DFT results

compound & space group & measured & theory & result \\
\hline
TaIr2 & C2/m & - & r2SCAN & interband ε$_2$ averaged over 800–2500 nm 36 \\
LiTl3Te2 & Ibam & - & r2SCAN+rVV10 & ⟨q$_{Bader}$⟩(Li) 0.88 e; ⟨q$_{Bader}$⟩(Tl) 0.37 e; ⟨q$_{Bader}$⟩(Te) -1.00 e \\
F$_3$ORbV & No. 55 & - & r2SCAN+U & net magnetic moment μ 0.00 Bohr magnetons per atom \\
Co$_2$GeZn & No. 225 & - & r2SCAN & V/N 11.5 Å^3/atom \\
Cs$_2$O$_6$P$_2$Ra & No. 166 & - & r2SCAN+SOC & SOC-induced valence-band spin splitting 0.00 meV; coefficient α of the SOC-induced valence-band spin splitting 0.00 eV Å; conduction-band spin splitting 0.00 meV; linear spin-splitting coefficient of the conduction band 0.00 eV Å \\
Te$_2$Y$_7$ & No. 62 & - & r2SCAN+rVV10 & PDOS(E$_F$) of yttrium 4d orbitals per eV per atom of Y 0.62; PDOS(E$_F$) of tellurium 5s orbitals per eV per atom of Te 0.007; PDOS(E$_F$) of tellurium 5p orbitals per eV per atom of Te 0.054 \\
infinite-layer SrFeO2 & P4/mmm & - & r2SCAN+U & m$_e$* (∥ ab) 0.64 mₑ; electron effective mass along [001] 0.20 mₑ \\
hollandite titania & No. 87 & - & r2SCAN & closest Ti–O contact distance 1.87 Å \\
Cl$_8$CsH$_2$U & No. 2 & - & r2SCAN+rVV10 & net magnetic moment μ 0.08 Bohr magnetons per atom \\
CeEr$_2$K$_2$S$_6$ & No. 12 & - & r2SCAN+rVV10 shifted to the HSE06 gap & refractive index at 589 nm normal to the ab plane 2.13; refractive index at 589 nm for light polarized along a 2.44; refractive index for 589 nm light polarised parallel to the b-axis 2.44 \\
BaGaLaO$_4$ & No. 19 & - & r2SCAN & occupation n_5p per Ba atom 5.9; barium 5p band centre (filled states only, valence band top at zero) -10.58 eV; occupation n_5d per La atom 1.2; lanthanum 5d band centre (filled states only, valence band top at zero) -2.02 eV; occupation n_4f per La atom 0.2; lanthanum 4f band centre (filled states only, valence band top at zero) -1.16 eV \\
Ca$_7$In$_{10}$ & No. 166 & - & r2SCAN & V/N 29.2 Å^3/atom \\
C$_2$H$_9$MnNO$_7$P$_2$ & No. 9 & - & HSE06 & theoretical band gap 5.68 eV \\
Co$_2$GaIr$_2$Mn$_2$Si & No. 115 & - & r2SCAN & enthalpy of formation -0.50 eV per atom \\
AcLaNi$_2$Sb$_2$ & No. 164 & - & r2SCAN & enthalpy of formation -0.94 eV per atom \\
CuPt$_4$ & No. 166 & - & r2SCAN & V/N 14.6 Å^3/atom \\
K5BaI6 & C2/m & - & r2SCAN+rVV10 & enthalpy of formation -1.61 eV per atom \\
Sr2HoCu2GaO7 & Ima2 & - & r2SCAN & V/N 12.8 Å^3/atom \\
Mn$_4$NiZr$_5$ & No. 123 & - & r2SCAN & ħω_p (intraband, unscreened) 3.24 eV; lowest bare plasma energy over all polarisations 1.72 eV; first (lowest) plasmon energy 15.41 eV; localized surface plasmon resonance quality factor −ε$_1$/ε$_2$ at 633 nm 0.22; α$_s$ (opaque sample) 39 %; fraction of daylight transmitted by a 10-nm-thick film 22 % \\
GaMn$_3$Ni$_4$ & No. 139 & - & r2SCAN & occupation n_4p per Ga atom 2.9; occupied Ga 4p band centre relative to E$_F$ -4.15 eV \\
FeHfSi & No. 189 & - & r2SCAN & largest magnetic moment from the spin density integrated over an atomic sphere 2.08 μB \\
orthorhombic BIT & No. 41 & Bi4Ti3O12 (phase not stated): refractive index 2.59 (single crystal) & r2SCAN shifted to the HSE06 gap+SOC & refractive index extrapolated to infinite wavelength 2.43; high-frequency dielectric constant ε$_∞$ 5.88; refractive index at 589 nm 2.53; Δn(λ → ∞) 0.068; birefringence (λ = 589 nm) 0.082; Abbe number (ν$_d$) 19 \\
NiPd2As2 & Ibam & - & r2SCAN & ħω_p (intraband, unscreened) 4.58 eV; lowest bare plasma energy over all polarisations 3.75 eV; first (lowest) plasmon energy 18.18 eV; localized surface plasmon resonance quality factor −ε$_1$/ε$_2$ at 633 nm 0.18; α$_s$ (opaque sample) 37 %; fraction of daylight transmitted by a 10-nm-thick film 20 % \\
AgC$_2$N$_3$ (silver(I) dicyanamide) & No. 152 & - & r2SCAN+rVV10 & hole effective mass m$_h$* in the (001) plane 4.6 mₑ; c-axis hole mass m$_h$,c 4.2 mₑ \\
CaGaNY$_2$ & No. 123 & - & r2SCAN & ε$_1$ at 633 nm 11; imaginary part of the dielectric function at 633 nm 14 \\
Sc2Pd3Si4 & Cmce & - & r2SCAN & occupation n_3d per Sc atom 2.0; occupied Sc 3d band centre relative to E$_F$ -2.19 eV; occupation n_4d per Pd atom 9.2; occupied Pd 4d band centre relative to E$_F$ -4.53 eV; occupation n_3p per Si atom 2.9; occupied Si 3p band centre relative to E$_F$ -3.96 eV \\
Ba$_6$Gd$_2$O$_{18}$W$_3$ & No. 166 & - & HSE06 & theoretical band gap 4.09 eV \\
CrTiVW & No. 216 & - & r2SCAN & enthalpy of formation 0.06 eV per atom \\
AgCr$_2$CuO$_4$ & No. 187 & - & r2SCAN+U & K/μ 3.21; longitudinal sound velocity 6.17 km s⁻¹; transverse sound velocity 2.90 km s⁻¹; average elastic wave velocity v$_m$ 3.26 km s⁻¹; T$_D$ 431 K; minimum phonon thermal conductivity 1.3 W/m-K \\
Ti2FeCoRh2Al2 & P-4m2 & - & r2SCAN & PDOS(E$_F$) of titanium 3d orbitals per eV per atom of Ti 0.21; PDOS(E$_F$) of iron 3d orbitals per eV per atom of Fe 0.11; PDOS(E$_F$) of cobalt 3d orbitals per eV per atom of Co 0.20; PDOS(E$_F$) of rhodium 4d orbitals per eV per atom of Rh 0.14; PDOS(E$_F$) of aluminum 3p orbitals per eV per atom of Al 0.11 \\
LaRhO$_3$ (lanthanum rhodium oxide) & No. 62 & - & r2SCAN & mean atoms-in-molecules (AIM) basin volume for La 17.1 Å³; mean atoms-in-molecules (AIM) basin volume for Rh 11.7 Å³; mean atoms-in-molecules (AIM) basin volume for O 11.3 Å³ \\
In$_7$Pd$_2$Sc & No. 139 & - & r2SCAN & spectral reflectance R(λ) at 450 nm 64 %; spectral reflectance R(λ) at 550 nm 65 %; spectral reflectance R(λ) at 633 nm 67 %; spectral reflectance R(λ) at 650 nm 67 % \\